formula & space group & functional & result \\
\hline
trigonal CdCrF6In & P312 & PBEsol+DMFT & theoretical E_gap 2.88 eV \\
tetragonal P2PtSi & P-4m2 & r²SCAN & cell volume per atom 18.3 Å^3/atom \\